{"compound": "titanium tungsten carbide Ti4WC5", "space_group": "I4/m", "method": "r2SCAN", "logarithmic average phonon frequency ω_log [meV]": 31.4, "clean-limit London penetration depth (r2SCAN) [nm]": 51, "r2SCAN superconducting coherence length in the clean limit [nm]": 180, "spread of SC gap Δ(k) over the FS, r2SCAN [%]": 45, "r2SCAN product λ⟨ω²⟩ of EPC constant and mean square phonon frequency [meV²]": 1216}
{"compound": "molybdenum nickel boride MoNiB2", "space_group": "Pnma", "method": "PBEsol", "logarithmic average phonon frequency ω_log [meV]": 26.5, "λep⟨(ħω)²⟩ [meV²]": 366}
{"compound": "tin arsenide Sn4As3", "space_group": "R-3m", "method": "PBEsol", "logarithmic average phonon frequency ω_log [meV]": 12.0, "clean-limit London penetration depth [nm]": 43, "coherence length ξ of the defect-free superconductor [nm]": 2097, "λep⟨(ħω)²⟩ [meV²]": 88}
{"compound": "intermetallic Ni5Al6", "space_group": "P-3m1", "system": "spin-orbit: if heavy", "method": "r2SCAN", "logarithmic average phonon frequency ω_log [meV]": 20.2, "electron–phonon coupling constant times mean square phonon energy (r2SCAN, including any spin–orbit correction) [meV²]": 178}
{"compound": "yttrium zirconium nitride YZr4N4", "space_group": "C2/m", "method": "PBEsol", "logarithmic average phonon frequency ω_log [meV]": 30.9, "clean-limit London penetration depth [nm]": 63, "coherence length ξ of the defect-free superconductor [nm]": 134, "spread of SC gap Δ(k) over the FS [%]": 56, "λep⟨(ħω)²⟩ [meV²]": 837}
{"compound": "RhAs", "space_group": "Pnma", "method": "PBEsol", "logarithmic average phonon frequency ω_log [meV]": 15.8, "clean-limit London penetration depth [nm]": 75, "coherence length ξ of the defect-free superconductor [nm]": 1026, "λep⟨(ħω)²⟩ [meV²]": 128}
{"compound": "Zr2SiN", "space_group": "P6_3/mmc", "method": "PBEsol", "logarithmic average phonon frequency ω_log [meV]": 20.7, "clean-limit London penetration depth [nm]": 45, "coherence length ξ of the defect-free superconductor [nm]": 189, "spread of SC gap Δ(k) over the FS [%]": 64, "λep⟨(ħω)²⟩ [meV²]": 522}
{"compound": "scandium zirconium nitride Sc2Zr3N4", "space_group": "C2/m", "system": "spin-orbit: if heavy", "method": "r2SCAN", "logarithmic average phonon frequency ω_log [meV]": 31.7, "clean-limit London penetration depth (r2SCAN, with any spin-orbit correction) [nm]": 69, "clean-limit coherence length (r2SCAN, with any SOC correction) [nm]": 651, "electron–phonon coupling constant times mean square phonon energy (r2SCAN, including any spin–orbit correction) [meV²]": 644}